PrPd3S4 (Pm-3n): theory against experiment

Lattice constant a. Calculations give 6.62 Å with DFT-PBEsol. Measurements give 6.699 Å (NaPt3O4 type, powder diffraction).